Calculated properties

We ran HISS+SOC on monoclinic Bi₅SbS₃Te₆ in Cm, #8 (remark: doubtful: the gap is so narrow that the bands may be crossed or inverted) and found that its calculated direct gap E_g,dir is 0.103 eV.
When triclinic AgIn₆Au₅Sn₃ in P1, #1 is calculated with DFT-HSE06, the electronic density of states near the Fermi level (within about 0.4 eV) is 0.302 states/eV per atom.